bare (110) face of tungsten, reaction HfCp2Me2 → Hf(C5H5)2Me* + Me* (HfCp2Me2 = bis(cyclopentadienyl)dimethylhafnium) at a full inhibitor layer of pyridine (bound by pyridine → C5H4N* + ½ H2; 4.7 per nm²), less one molecule per cell,, supercell area of 1.48 nm² by r2SCAN+rVV10 (remark: an unconfirmed saddle) -> length of the reacting Hf–C bond in the transition-state structure 3.27 angstrom, length of the reacting C–W bond in the transition-state structure 2.35 angstrom